| crystal | symmetry | theory | remark | result |
|---|---|---|---|---|
| BaSm2O4 | Pnma, no. 62 | HSE06 | 4f levels left out | calculated least direct gap 4.64 eV; calculated band gap with spin-orbit coupling 4.63 eV |
| CsSc3Zr2N6 | P-3m1, no. 164 | PBEsol | - | calculated least direct gap 1.36 eV |
| Mg2GaSbO6 | R3, no. 146 | HSE06 | - | calculated least direct gap 5.34 eV; density 5.31 g/cm³; energy above competing phases -1 meV/atom |
| Mg3Hf5O13 | P-1 | HSE06 | - | calculated least direct gap 6.20 eV |